First-principles data

[WC] Li4CuNBr2 (space group Immm), (100) surface, 5.5 Å film: E_vac − EF = 3.3 eV
[DFT (r2SCAN)] ordered W0.5Mo0.5Pt2 (space group P4/mmm, no. 123), (110)-oriented surface, d_slab = 5.8 Å: surface energy per unit area = 2.7 J/m2